L12 Al$_3$Zr (space group Pm$\bar{3}$m) by RPBE + Boltzmann transport (remark: the same calculation in r2SCAN missed its lab check) => electron mean free path at 295 K, as ρλ over the phonon-limited resistivity 9.40 nm, current-weighted electron mean free path at 295 K 9.90 nm
amorphous InGaZnO$_4$ with a low mass density of 4.75 g cm⁻³, O atom (bonded to 1 In and 3 Zn; 3.18 Å from the defect) at interstitial H (charge -1; as a hydroxyl; nearest metals In at 2.5 Å, Zn at 2.6 Å, In at 2.8 Å, Zn at 2.8 Å and Zn at 2.8 Å) by LAK on r2SCAN geometries (remark: such values missed their lab check; a learned potential made the glass; metals trap two of the electrons, and in HSE06 such forms are almost never as stable as charge +1; includes a lasting rearrangement of the glass; the sign means little, as η is near 1) => quadrupole coupling C_Q of ¹⁷O 2.82 MHz
Mo$_3$Al (space group Pm$\bar{3}$n), randomly distributed substitutional Al on Mo sites, Mo-site fraction 8%, overall site fraction 6.2/100 by r2SCAN on PBEsol geometries => density of states at the Fermi level 0.45 states/(eV atom)
hcp-Ru STGB (10$\bar{1}$3)[1$\bar{2}$10] with Cl solute, solute at its minimum-energy site, area per solute 0.67 nm² by r2SCAN => shortest Cl-Ru distance from the solute 2.35 Å, Bader charge of the Cl solute -0.53 e, Voronoi volume of the Cl solute 14.8 Å³
beta-NiAl, Pd$_{\mathrm{Al}}$ by RPBE (remark: not checked against measurements) => relaxation volume 2.7 Å³, slope of the formation energy with tensile biaxial strain in the (001) plane -17 meV/%, slope of the formation energy with tensile strain under uniaxial stress along [100] -5 meV/%
otherwise H-saturated Si(110) surface, band of the antisymmetric deformation of CH3 bonded to Si (2 modes per cell) at the reacting site after the step SiH3CH3(g) → SiH2CH3* + H* (at two bonded surface atoms (bare Si and bare Si)), cell area 1.3 nm² by rev-vdW-DF2 (remark: not checked against measurements; the product may have lower forms) => infrared intensity (per cell, field normal to the surface) 0.7 km/mol
transition state 2 of the Si(NHSiH$_3$)$_3$-NH$_2$ + H$_2$F$_3$⁻ reaction in water (Si-N cleavage, silicon nitride cluster model), 3 further explicit waters, etchant at 1 mol/L, associative path; at this point: Si-N breaks and H transfer by B3LYP-D4/C-PCM => Si-N distance (bond to the leaving group) 2.701 Å, magnitude of the imaginary frequency 101 cm-1
a-Si$_4$O$_5$N$_2$, one NO molecule, at the bottleneck of one cell, ring of 7 Si, 3 N and 4 O atoms, centered 2.13 Å from the nearest atom of the unperturbed glass, shortest contact N–O 2.39 Å by r2SCAN+rVV10 (remark: a learned potential made the glass; the search can miss sites where the gas takes an electron or reacts) => length of the hop over the barrier 3.1 Å, largest net move of an atom of the glass in the hop over the barrier 0.6 Å, barrier of that single hop from its shallower side (at coarser settings) 0.13 eV, barrier of that single hop from its deeper side (at coarser settings) 1.40 eV
clean MgO(100) surface, Cl atom (bonded to Si, and to Mg of the surface; Cl-Si 2.13 Å, Cl-surface Mg 2.74 Å) of intact adsorbed Si2Cl6, surface coverage 0.71 nm⁻² by PBEsol ΔSCF on r2SCAN+rVV10 geometries (remark: not checked against measurements; a bond of the surface opens) => core-level Cl 2p3/2 binding-energy shift (relative to Cl bonded to Si in gaseous Si2Cl6) -2.38 eV
a-Si$_3$N$_4$ slab terminated by NH$_2$ (4.3 nm⁻²) and NH (4.3 nm⁻²), reaction N-H* + MoOF4 → N-MoOF3* + HF, 1.16 nm² supercell by rev-vdW-DF2//r2SCAN+rVV10 (remark: r2SCAN+rVV10 missed its lab check on barriers; its edge-sharing tetrahedra may be unusually reactive; one patch of a glass that a learned potential made; the slab has a lower form) => transition-state energy (relative to the separated reactants) -0.59 eV
CF adsorbed on Ir(111) by optB88-vdW//rev-vdW-DF2 (remark: the same calculation in rev-vdW-DF2 missed its lab check) => formation energy (against CH4(g), HF(g) and H2(g)) 1.08 eV
GaN (space group P63mc), inversion domain boundary of the type IDB* on (11-20), repeated every 30 Å by r2SCAN (remark: not checked against measurements; a shift away from the gap comes only from the repetition) => calculated band gap narrowing -0.007 eV, valence band edge relative to the perfect crystal's 0.009 eV, conduction band edge relative to the perfect crystal's 0.016 eV
clean W(110) compared with amorphous SiO$_2$ with an OH density of 4.1 nm⁻², initial uptake of AlCl3 after the inhibitor (dimethylamino)trimethylsilane (100 Pa; a layer with a one-molecule gap in each cell wherever it stays), precursor supplied at 10 Pa by transition-state theory on rev-vdW-DF2//r2SCAN+rVV10 (no better than guessing on published processes) (remark: this method missed its lab check on sticking probabilities; first steps on ideal surfaces, not a film's selectivity; one patch of a glass that a learned potential made; the reference surface relaxed to a lower form; the slab has a lower form; this approach missed its lab check on selectivity; uptake on SiO2 may be too high; uptake on W(110) may be too high) => log10 of the uptake rate on W(110) over that on SiO2 (150 °C) 0.0, log10 of the uptake rate on W(110) over that on SiO2 (250 °C) 0.0
α-cristobalite SiO2(101) with 4.9 single silanols per nm², reaction O-H* + SiCl4 → O-SiCl3* + HCl (first ligand exchange), 1.63 nm² cell by transition-state theory on ωB97M-V//r2SCAN+rVV10 (remark: r2SCAN+rVV10 missed its lab check on barriers) => log10 of the rate constant of crossing the barrier in s⁻¹ (from the adsorbed state, 300 °C) 3.5, log10 of the rate constant of crossing the barrier in s⁻¹ (from the adsorbed state, 400 °C) 4.6
MgPd$_5$P (space group P4/mmm), r2SCAN-optimized geometry by r2SCAN + spin-orbit coupling => ballistic conductance per area (across the (001) plane) 0.449 ×10¹⁵ S/m², ballistic conductance per area (across the (100) plane) 0.334 ×10¹⁵ S/m², ballistic conductance per area (across the (110) plane) 0.357 ×10¹⁵ S/m², ballistic conductance per area (across the (101) plane) 0.402 ×10¹⁵ S/m², ballistic conductance per area (across the (111) plane) 0.398 ×10¹⁵ S/m²
cristobalite-like GeSe$_2$ (space group I$\bar{4}$2d), Cr$_{\mathrm{Ge}}$ by r2SCAN+rVV10 => unpaired electrons (charge +1) 1, unpaired electrons (charge 0) 2, unpaired electrons (charge -1) 3, unpaired electrons (charge -2) 4, local moment on the Cr atom (charge +1, in its PAW sphere) 1.88 μB, local moment on the Cr atom (charge 0, in its PAW sphere) 2.16 μB
Ge–Rh pair (neutral atoms, isolated), lowest state identified, spin-unrestricted SCF by scalar-relativistic r2SCAN => net number of unpaired spins (1.3 Å apart) 1, net number of unpaired spins (1.4 Å apart) 1, net number of unpaired spins (1.5 Å apart) 1, net number of unpaired spins (1.6 Å apart) 1, net number of unpaired spins (1.8 Å apart) 1, net number of unpaired spins (2 Å apart) 1
fluorine substituting for oxygen in amorphous indium gallium zinc oxide (In:Ga:Zn = 3:1:2), fourfold oxygen site, In–O bonds of 2.08, 2.16, 2.20 and 2.28 Å before substitution, ε$_F$ at the CBM, ½F$_2$ and ½O$_2$ as references by r2SCAN (remark: a learned potential made the glass; not checked against measurements; one site in one model; in a larger cell the conduction band may take its electrons) => formation energy (charge -1) 0.86 eV
sinoite (Si$_2$N$_2$O), B$_{\mathrm{Si}}$–V$_{\mathrm{O}}$ complex, charge state -1 by r2SCAN (remark: such values missed their lab check; the frozen core may make Si's shifts 10 to 20% too large) => initial-state Si 2p binding-energy shift from the perfect crystal (one atom 2.3 Å from the defect's centre) -2.31 eV, initial-state Si 2p binding-energy shift from the perfect crystal (one atom 2.9 Å from the defect's centre) -0.54 eV, initial-state Si 2p binding-energy shift from the perfect crystal (one atom 3.1 Å from the defect's centre, the lower in value of 2 sorts there) -0.55 eV, initial-state Si 2p binding-energy shift from the perfect crystal (mean over 2 atoms 3.1 Å from the defect's centre, the higher in value of 2 sorts there) -0.46 eV, initial-state Si 2p binding-energy shift from the perfect crystal (one atom 3.2 Å from the defect's centre) -0.53 eV, initial-state Si 2p binding-energy shift from the perfect crystal (one atom 3.4 Å from the defect's centre) -0.55 eV
surface reaction C$_2$H$_5$_ads → C$_2$H$_4$_ads + H_ads on NiSi(111), Ni/Si termination by harmonic transition-state theory on RPBE//rev-vdW-DF2 => log10 of the forward rate constant in s⁻¹ (200 °C) -4.1, log10 of the forward rate constant in s⁻¹ (300 °C) -1.3, log10 of the forward rate constant in s⁻¹ (400 °C) 0.7, log10 of the backward rate constant in s⁻¹ (300 °C, per site at unit coverages) -1.6
BPSG (Si$_{28}$B$_6$P$_4$O$_{75}$ model, Si:B:P = 14:3:2), reaction B-O + H2O → B-OH + H-O of one molecule with one B-O bond, attack on B with 3 O ligands, at one bond of length 1.36 Å selected for a low TS, leaving O attached to 1 B and 1 Si at 160° relative to the bond by PBE0-D3(BJ) on r2SCAN+rVV10 geometries (remark: the glass is a bond-switching model) => calculated gap of the cell at Γ (before the molecule comes) 7.63 eV, calculated gap of the cell at Γ (with the molecule beside it, before it reacts) 7.58 eV, calculated gap of the cell at Γ (at the transition state) 7.60 eV, calculated gap of the cell at Γ (in the product) 7.86 eV
B_Mo in MoSi$_2$(10$\bar{1}$1) (hexagonal, Si termination, site depth 2.4 Å), B does not stay on-site when relaxed by rev-vdW-DF2 (remark: this method missed its lab check on pure metals; metastable, as the impurity lies lower away from the site) => substitution energy (B taken from gaseous BH3 minus 3/2 H2, Mo returned to solid Mo) 2.72 eV
Cl-covered Nb(110) (4.9 Cl atoms per nm² on the terrace), etch step *NbCl2 + *Cl → NbCl3(g) (the Nb is an adatom, and takes Cl from the terrace), 1.23 nm² surface cell by r2SCAN+rVV10 (remark: the saddle may be that of another motion) => zero-point correction to the activation barrier -0.01 eV
a free-standing (0001) film of 6 cation layers cut from wurtzite (P63mc) AlN, 2×2 cell, with 2 × (OH⁻ added on the positive face and H⁺ added on the negative face) per 33 Å² cell by r2SCAN+rVV10 (remark: not checked against measurements) => mean bond length of O bound to 4 cations (at the polarization's positive face) 1.90 Å, mean Bader charge of O bound to 4 cations (at the polarization's positive face) -1.73 e
amorphous In-Zn-O with In:Zn = 2:1, O atom (bonded to 3 In; 3.20 Å from the defect) at interstitial H (charge -1; as a hydroxyl; nearest metals Zn at 2.5 Å, Zn at 2.6 Å, In at 2.6 Å, In at 2.6 Å and In at 2.8 Å) by r2SCAN (remark: such values missed their lab check; a learned potential made the glass; it may ionize in a larger cell; metals trap two of the electrons, and in HSE06 such forms are almost never as stable as charge +1; includes a lasting rearrangement of the glass) => quadrupole coupling C_Q of ¹⁷O 4.49 MHz, field-gradient asymmetry η 0.16
tetragonal (P42/nmc) HfO$_2$ with uncompensated O vacancies on 3.12% of the O sites, in-plane lattice fixed to that of the (111)-oriented polar phase under -2% biaxial strain, own lowest-energy orientation, Hf$_{32}$O$_{62}$ supercell by HSE06 on r2SCAN+rVV10 geometries (remark: the same calculation in r2SCAN+rVV10 missed its lab check; the tetragonal cell is distorted, and is tetragonal only on average) => energy relative to the polar Pca21 film 9.7 meV per formula unit
a 6-atom Cu cluster on hydroxylated monoclinic HfO2(-111), with 2.3 terminal OH and 2.3 bridging OH per nm², lowest form found, unreacted with the surface by PBEsol (remark: the same calculation in r2SCAN+rVV10 missed its lab check) => binding energy per atom against isolated adatoms (positive if bound) 1.44 eV, energy to detach one atom as an isolated adatom 1.71 eV, energy per atom relative to the bulk metal 1.43 eV, binding energy per atom against free atoms (positive if bound) 2.65 eV, energy to split into adsorbed clusters of 4 and 2 atoms 0.50 eV, energy to split into adsorbed clusters of 3 and 3 atoms 1.82 eV
(0001) face of graphite, one impact of a neutral 48 eV Ar atom, incident along the normal, on a line that passes 0.70 Å from C at the top and 0.72 Å from C at the top, slab at 0 K by r2SCAN molecular dynamics (remark: one trajectory, not a mean) => greatest depth of the Ar (below the host's highest atom, negative above it) 0.52 Å, closest approach of the projectile to any C atom 1.44 Å, greatest recoil energy of any of the slab's C atoms 8.22 eV
hydrolytic cleavage of Si–H by liquid water in the Si(GeH$_3$)(SiH$_3$)$_2$–H cluster representing SiGe, 3 additional explicit water molecules, pure water, associative mechanism by B3LYP-D4/C-PCM (remark: this method missed its lab check) => Gibbs energy rise at 25 °C (between the two points that set ωB97M-V's barrier) 150.6 kJ/mol
Al (space group Fm-3m), in uniaxial strain normal to (111), lateral lattice held by r2SCAN (remark: past the first instability in r2SCAN) => in-plane normal stress (along [1-10], at the highest stress, positive in tension) 6.30 GPa, in-plane normal stress (perpendicular to [1-10] in the plane, at the highest stress, positive in tension) 6.30 GPa, shortest Al-Al distance (among the unstrained crystal's neighbours, at the highest stress) 2.82 Å, longest Al-Al distance (among the unstrained crystal's neighbours, at the highest stress) 3.23 Å
gaseous SiH2Br2, name: dibromosilane by CCSD(T)//ωB97X-D3(BJ) (remark: not checked against measurements) => adiabatic electron affinity 0.66 eV, anion vertical detachment energy 2.56 eV
180° domain wall parallel to (11$\bar{2}$0) in Al$_{0.833}$Sc$_{0.083}$B$_{0.083}$N (wurtzite, P6_3mc), a-plane (armchair) inversion domain boundary, one random occupation of 240 lattice sites by PBEsol on r2SCAN+rVV10 geometries (remark: not checked against measurements) => wall energy 245 mJ/m², mean barrier for the wall to move one step, held flat 210 mJ/m²